{"formula": "the aqueous cleavage of the Si-N bond of SiF3-NH2 (a cluster model of silicon nitride) by water (helped by H3PO4)", "case": "3 further explicit waters, etchant at 1 mol/L, associative path", "xc": "LC-ωPBE-D3(BJ)/SMD//B3LYP-D4", "remark": "this method missed its lab check; ωB97M-V's Si-N barriers are far below those from measured etch rates", "Gibbs energy barrier at 25 °C (largest rise from the reactants or any minimum reached first, even off the path) [kJ/mol]": 75.2, "log10 of the Eyring rate per bond in s⁻¹ (25 °C, 1 mol/L of etchant)": -0.4}
{"formula": "aqueous cleavage of the Si-Si bond of SiH(OSiH3)(SiH3)-SiH3 (a cluster model of silicon's native oxide) by F⁻", "case": "explicit solvation by 3 further H2O, 1 mol dm⁻³ etchant, associative mechanism as an alternative to the lowest route found", "xc": "PBE0-D3(BJ)/SMD//B3LYP-D4", "remark": "this method missed its lab check; rough, as a constrained structure stands in for a saddle", "Gibbs energy barrier at 25 °C (largest rise from the reactants or any minimum reached first) [kJ/mol]": 78.5}